First-principles data

Q: What does r²SCAN+SOC give for the monoclinic CaAgGe2 (0 1 0) surface [P2_1/m, no. 11] (4.2 Å thick film)?
A: The near-Fermi-level density of states (DOS, window half-width ≈ 0.2 eV) is 0.693 states/eV per atom.

Q: What does LDA give for orthorhombic VZnHgGa [Pmmm, no. 47] (remark: doubtful: it includes the strain energy of another functional's geometry)?
A: The mixing enthalpy with respect to P4/mmm VZn2Ga and P4/mmm VHg2Ga is 18.33 meV/atom.

Task: estimate the optB86b-vdW result for the orthorhombic La2SnO5 (1 0 0) surface [Pbam, no. 55] (9.8 Å thick film).
Answer: E_vac − E_CBM 3.73 eV

Task: estimate the LDA result for trigonal Ru9Ir7 [P3m1, no. 156].
Answer: near-Fermi-level density of states (DOS, window half-width ≈ 0.4 eV) 0.925 states/eV per atom

Q: What does HSE06 give for the tetragonal SrMg3La2 (1 1 0) surface [P4/mmm, no. 123] (11.3 Å thick film)?
A: The calculated band gap E_g is 0.00 eV.

Q: What does mTASK give for monoclinic Hg2Mg3Se3Te2 [Cm, no. 8]?
A: The calculated band gap E_g is 1.79 eV.

Task: estimate the HSE03 result for a neutral Ge interstitial in Sn7Ge4Si [P3m1] (36-atom cell).
Answer: near-Fermi-level density of states (DOS, window half-width ≈ 0.4 eV) 0.181 states/eV per atom

Q: What does PBEsol give for cubic FeIr3 [Pm-3m, no. 221]?
A: The lattice parameter a is 3.746 Å.
In experiments on it, a = 3.792 Å (chengdeite).

Task: estimate the LDA result for the hexagonal YAuSi (11-20) surface [P-6m2, no. 187] (8.5 Å thick film).
Answer: work function Φ 4.21 eV

Q: What does PET-OMat-S (machine-learned potential) give for tetragonal Fe2Co3Pt5 [P4/mmm, no. 123]?
A: The volume per atom is 13.7 A^3/atom.

Q: What does LDA give for rhombohedral Sr3BiO6 [R-3, no. 148] (remark: doubtful: it includes the strain energy of another functional's geometry)?
A: The enthalpy of formation is -2.33 eV/atom.

Q: What does HSE06 give for monoclinic ScCuSe2 [C2/m, no. 12]?
A: The calculated E_g (direct) is 1.673 eV.

Q: What does PBEsol give for Ta2Nb2TiC5 [C2/m]?
A: The calculated band gap E_g is 0.00 eV.

Task: estimate the MEAM (force field) result for tetragonal Co3Pt5 [P4/mmm, no. 123].
Answer: arithmetic mean of the Voigt and Reuss shear moduli 80.73 GPa, Young's modulus E in the Hill approximation 217.9 GPa, C11 370.9 GPa, C12 197.4 GPa, C13 195.8 GPa and C33 280.4 GPa

Q: What does r²SCAN+D3(BJ) give for Se substituting for Al in NiAs-type AlAs [P63/mmc] (1 in 18)?
A: The near-Fermi-level density of states (DOS, window half-width ≈ 0.4 eV) is 0.185 states/eV per atom.

Task: estimate the PBEsol result for Ca substituting for W (12-fold site) in W [Pm-3n] (1 in 32).
Answer: near-Fermi-level density of states (DOS, window half-width ≈ 0.4 eV) 0.556 states/eV per atom